Computed values

1. Y3AlO6 in Cmc21: r2SCAN non-SOC r2SCAN band gap 5.10 eV
2. Rb2NiPt2Se4 in No. 69: r2SCAN non-SOC r2SCAN band gap 0.76 eV
3. C7H9N in No. 43: r2SCAN non-SOC r2SCAN band gap 4.21 eV
4. Cs3Ge2Br3Cl4 in No. 44: r2SCAN non-SOC r2SCAN band gap 1.37 eV